r²SCAN+rVV10 gives vanadium(V) oxyfluoride (VOF3) in Cm, no. 8 a Bader partial charge averaged over V sites of 2.46 e, a Bader partial charge averaged over O sites of -0.73 e and a Bader partial charge averaged over F sites of -0.58 e.
r²SCAN predicts that SrSc2F8 in C2/m has a Bader partial charge averaged over Sr sites of 1.76 e, a Bader partial charge averaged over Sc sites of 2.28 e and a Bader partial charge averaged over F sites of -0.79 e.
r²SCAN predicts that Sc2MgPt4Ga in P4/mmm, no. 123 has a Bader partial charge averaged over Sc sites of 1.67 e, a Bader partial charge averaged over Mg sites of 1.61 e, a Bader partial charge averaged over Pt sites of -1.38 e and a Bader partial charge averaged over Ga sites of 0.57 e.
r²SCAN predicts that Li2MgPd4Al in R-3m, no. 166 has a Bader partial charge averaged over Li sites of 0.85 e, a Bader partial charge averaged over Mg sites of 1.57 e, a Bader partial charge averaged over Pd sites of -1.27 e and a Bader partial charge averaged over Al sites of 1.80 e.
r²SCAN+rVV10 predicts that Sr2GaBi5 in I4mm, no. 107 has a Bader partial charge averaged over Sr sites of 1.35 e, a Bader partial charge averaged over Ga sites of -0.23 e and a Bader partial charge averaged over Bi sites of -0.49 e.
r²SCAN+rVV10 gives TaV3Te8 in P-6m2, no. 187 a Bader partial charge averaged over Ta sites of 1.28 e, a Bader partial charge averaged over V sites of 1.13 e and a Bader partial charge averaged over Te sites of -0.58 e.
r²SCAN+rVV10 predicts that CsPa2S5 in Immm, no. 71 has a Bader partial charge averaged over Cs sites of 0.80 e, a Bader partial charge averaged over Pa sites of 2.30 e and a Bader partial charge averaged over S sites of -1.08 e.
r²SCAN gives zinc-blende cadmium sulphide a Bader partial charge averaged over Cd sites of 0.94 e and a Bader partial charge averaged over S sites of -0.94 e.
r²SCAN+rVV10 predicts that KNb2Cl11 in P-1, no. 2 has a Bader partial charge averaged over K sites of 0.88 e, a Bader partial charge averaged over Nb sites of 2.44 e and a Bader partial charge averaged over Cl sites of -0.52 e.
r²SCAN+rVV10 gives RbMgScBr6 in P-31c, no. 163 a Bader partial charge averaged over Rb sites of 0.87 e, a Bader partial charge averaged over Mg sites of 1.72 e, a Bader partial charge averaged over Sc sites of 1.94 e and a Bader partial charge averaged over Br sites of -0.75 e.
r²SCAN gives CaRuRhC2 in I-4m2, no. 119 a Bader partial charge averaged over Ca sites of 1.45 e, a Bader partial charge averaged over Ru sites of 0.32 e, a Bader partial charge averaged over Rh sites of 0.08 e and a Bader partial charge averaged over C sites of -0.93 e.
r²SCAN+rVV10 gives Ce2Sb in I4/mmm, no. 139 a Bader partial charge averaged over Ce sites of 0.88 e and a Bader partial charge averaged over Sb sites of -1.77 e.
r²SCAN+rVV10 predicts that C8H5ClN2O6 in P-1, no. 2 has a Bader partial charge averaged over C sites of 0.36 e, a Bader partial charge averaged over H sites of 0.11 e, a Bader partial charge averaged over O sites of -0.70 e, a Bader partial charge averaged over N sites of 0.42 e and a Bader partial charge averaged over Cl sites of -0.13 e.
r²SCAN predicts that CoPtGeAs in P3m1, no. 156 has a Bader partial charge averaged over Co sites of 0.07 e, a Bader partial charge averaged over Pt sites of -0.56 e, a Bader partial charge averaged over Ge sites of 0.47 e and a Bader partial charge averaged over As sites of 0.01 e.
r²SCAN predicts that niobium arsenide (NbAs) in P-6m2, no. 187 has a Bader partial charge averaged over Nb sites of 1.11 e and a Bader partial charge averaged over As sites of -1.11 e.
r²SCAN+rVV10 predicts that Sr3CeTh2P6 in C2/m, no. 12 has a Bader partial charge averaged over Sr sites of 1.44 e, a Bader partial charge averaged over Ce sites of 1.74 e, a Bader partial charge averaged over Th sites of 2.09 e and a Bader partial charge averaged over P sites of -1.71 e.